Calculated properties

HSE run on SrFe₃(P₂O₇)₂(100) surface (space group P2₁/c), outermost layer a half-occupied layer of FeO₂, subsurface O, from the bulk band edges finished: electron affinity = 2.67 eV
r²SCAN run on Bi₆Cr₂O₁₅(110) surface (space group Ccc2), outermost layer O, subsurface Cr, O, O, O, Bi, O and Bi, from the bulk band edges finished: electron affinity = 5.57 eV
HSE run on NaGaCr2O8 (space group C2/m), (11-2) surface, ending in O over O, from the bulk band edges finished: electron affinity = 5.35 eV
r²SCAN+rVV10 run on AgBiP₂S₆(101̄) surface (space group P1̄), outermost layer S, subsurface S, S, S and AgBi, from the bulk band edges finished: electron affinity = 4.58 eV
HSE run on AgCuIn₂S₄(102) surface (space group I4̄), outermost layer S, subsurface AgCuIn₂S₃, from the bulk band edges finished: electron affinity = 4.79 eV
r²SCAN run on LuBi₃O₆(213̄4) surface (space group R3̄), outermost layer O, subsurface O and Bi₂O, from the bulk band edges finished: electron affinity = 1.95 eV
HSE run on Ba₅Ti₂N₆(001) surface (space group P1̄), outermost layer Ba, subsurface Ba and BaN, from the bulk band edges (remark: The ionisation energy lies outside the usual range, so it may be wrong) finished: electron affinity = -0.89 eV
HSE run on Ca₂CuFeO₃S(001) surface (space group P4/nmm), outermost layer a half-occupied layer of Cu, subsurface S, from the bulk band edges finished: electron affinity = 3.15 eV
HSE run on Rb₃W₂Cl₉(101̄0) surface (space group P6₃/mmc), outermost layer a half-occupied layer of RbCl, subsurface 2 Cl, from the bulk band edges finished: electron affinity = 2.12 eV
HSE run on KPrSiS4 (space group P21), (10-1) surface, ending in Pr over S, from the bulk band edges (remark: 4f levels left out) finished: electron affinity = 2.10 eV
HSE run on Ir₃Si₅(010) surface (space group P2₁/c), outermost layer Si, subsurface a half-occupied layer of Ir₂Si₂ and 2 Ir, from the bulk band edges finished: electron affinity = 3.80 eV
r²SCAN+rVV10 run on Gd₂(C₃H₂O₆)₃·6H₂O(011̄2) surface (space group R32), outermost layer O (out of HO), subsurface C, H (out of HO) and CHO, from the bulk band edges finished: electron affinity = 2.97 eV